Computed values

[r2SCAN+D4] S2O3Cl3 in P-1: density = 2.20 g/cm³, energy above competing phases = 134 meV/atom